Computed values

AlB2-type HfB₂ (P6/mmm) by r2SCAN => enthalpy of formation -1.07 eV per atom; vs expt.: formation enthalpy -336.6 kJ/mol (hexagonal, 298 K)